Calculated properties

| Formula | Symmetry | Theory | Remark | Result |
|---|---|---|---|---|
| RuCaBa₂O₆ | Fm-3m, cubic | DFT (PBEsol) | not the ground state | DOS within ~0.2 eV of E_F 0.518 states/eV per atom; near-E_F spin polarization 78.75 %; G_VRH 60.23 GPa; VRH Young's modulus 155.2 GPa; elastic stiffness constant C11 237.3 GPa; elastic stiffness constant C12 64.26 GPa |
| Al₄Ta₂Zr | I4/mmm, tetragonal | r2SCAN meta-GGA | - | DOS within ~0.4 eV of E_F 0.380 states/eV per atom |